First-principles data

Task: estimate the DFT-PBEsol result for Na2Li2ZrS3O (Cm) (remark: doubtful: the cell and its end members may not have kept one structure).
Answer: ΔE_mix vs. C2/m Na₂Li₂ZrO₄ and C2/m Na₂Li₂ZrS₄ -8.063 meV atom⁻¹

Task: estimate the DFT-r2SCAN result for Na₂Li₂ZrS₂O₂ (C2/m) (remark: doubtful: the cell and its end members may not have kept one structure).
Answer: ΔE_mix vs. C2/m Na₂Li₂ZrO₄ and C2/m Na₂Li₂ZrS₄ 54.42 meV atom⁻¹